{"formula": "Ba2HoTaO6", "sg": "Fm-3m", "xc": "r2SCAN", "calculated largest gap near EF [eV]": 2.803, "calculated energy gap between occupied and unoccupied states [eV]": 2.803}
{"formula": "MgHOF", "sg": "Pnma", "case": "P substituting for O, 1 in 8", "xc": "HSE06+SOC", "calculated largest gap near EF [eV]": 1.789, "calculated energy gap between occupied and unoccupied states [eV]": 1.789, "total spin magnetic moment of the cell [Bohr magnetons]": 1, "maximum site-projected spin moment [Bohr magnetons]": 0.380, "maximum on-site orbital magnetic moment (absolute value) [Bohr magnetons]": 0.007}
{"formula": "β-Al2TiO5", "sg": "Cmcm", "xc": "HSE06", "calculated largest gap near EF [eV]": 4.838, "calculated energy gap between occupied and unoccupied states [eV]": 4.838}
{"formula": "Cd2Zn4SeTe5", "sg": "P1", "xc": "TPSSh", "calculated largest gap near EF [eV]": 1.292, "calculated energy gap between occupied and unoccupied states [eV]": 1.292}
{"formula": "Nb4Pt5Sn5", "sg": "P1, triclinic", "case": "Al_Pt defect (7-fold site), substituted fraction x = 1/10", "xc": "vdW-DF-cx", "calculated largest gap near EF [eV]": 0.455, "calculated energy gap between occupied and unoccupied states [eV]": 0.000}
{"formula": "Cd5HgSe3Te3", "sg": "P3m1", "case": "neutral Te vacancy (site 2 of 3), 36-atom cell", "xc": "PBEsol", "calculated largest gap near EF [eV]": 0.389, "calculated energy gap between occupied and unoccupied states [eV]": 0.389}
{"formula": "HgZn3SeTe3", "sg": "Amm2", "xc": "HSE06", "calculated largest gap near EF [eV]": 0.917, "calculated energy gap between occupied and unoccupied states [eV]": 0.917}
{"formula": "Ba2TiO4", "sg": "P2_1/c, monoclinic", "case": "Lu_Ba defect (8-fold site), substituted fraction x = 1/8", "xc": "HSE06", "calculated largest gap near EF [eV]": 2.965, "calculated energy gap between occupied and unoccupied states [eV]": 1.575, "total spin magnetic moment of the cell [Bohr magnetons]": 1, "maximum site-projected spin moment [Bohr magnetons]": 0.437}